Calculated properties

Q: What does r²SCAN+rVV10 give for TlMgPO4·6H2O (Pmn21)?
A: The principal EFG component Vzz at the P site is -0.73 ×10²¹ V/m² and the asymmetry parameter of the electric field gradient at P is 0.82.

Q: What does r²SCAN+U+rVV10 give for CsGeVCl₆ (P312, No. 149)?
A: The principal EFG component Vzz at the Cs site is -7.74 ×10²¹ V/m², the asymmetry parameter of the electric field gradient at Cs is 0.00, the absolute value of the nuclear quadrupole coupling constant of cesium is 0.642 MHz, the position of the highest-frequency peak in the cesium NQR spectrum is 0.138 MHz, the principal EFG component Vzz at the Ge site is 1.00 ×10²¹ V/m² and the asymmetry parameter of the electric field gradient at Ge is 0.00.

Task: estimate the r²SCAN+U result for MgMn₂Si₄O₁₂ (C2, No. 5).
Answer: principal EFG component Vzz at the Mg site 1.58 ×10²¹ V/m², asymmetry parameter of the electric field gradient at Mg 0.03, absolute value of the nuclear quadrupole coupling constant of magnesium 7.59 MHz and position of the highest-frequency peak in the magnesium NQR spectrum 2.28 MHz

Q: What does r²SCAN give for Cr₂PdC (R3m, No. 160)?
A: The principal EFG component Vzz at the Pd site is 9.51 ×10²¹ V/m², the asymmetry parameter of the electric field gradient at Pd is 0.00, the absolute value of the nuclear quadrupole coupling constant of palladium is 152 MHz, the position of the highest-frequency peak in the palladium NQR spectrum is 45.5 MHz and the principal EFG component Vzz at the C site is 0.02 ×10²¹ V/m².

Q: What does r²SCAN give for LaPd6Si4 (P-6m2)?
A: The principal EFG component Vzz at the La site is -5.84 ×10²¹ V/m², the asymmetry parameter of the electric field gradient at La is 0.00, the absolute value of the nuclear quadrupole coupling constant of lanthanum is 29.1 MHz and the position of the highest-frequency peak in the lanthanum NQR spectrum is 6.23 MHz.

Task: estimate the r²SCAN result for PbMnPtO₆ (P-31c, No. 163).
Answer: principal EFG component Vzz at the O site -12.7 ×10²¹ V/m², asymmetry parameter of the electric field gradient at O 0.48, absolute value of the nuclear quadrupole coupling constant of oxygen 7.89 MHz and position of the highest-frequency peak in the oxygen NQR spectrum 2.27 MHz

Task: estimate the r²SCAN+U result for CoPuO4 (Cmmm).
Answer: principal EFG component Vzz at the Co site 8.96 ×10²¹ V/m², asymmetry parameter of the electric field gradient at Co 0.52, absolute value of the nuclear quadrupole coupling constant of cobalt 91.0 MHz and position of the highest-frequency peak in the cobalt NQR spectrum 19.0 MHz

Task: estimate the r²SCAN result for Chevrel-phase PuMo6Se8 (R-3).
Answer: principal EFG component Vzz at the Mo site -3.42 ×10²¹ V/m², asymmetry parameter of the electric field gradient at Mo 0.62, absolute value of the nuclear quadrupole coupling constant of molybdenum 1.82 MHz and position of the highest-frequency peak in the molybdenum NQR spectrum 0.512 MHz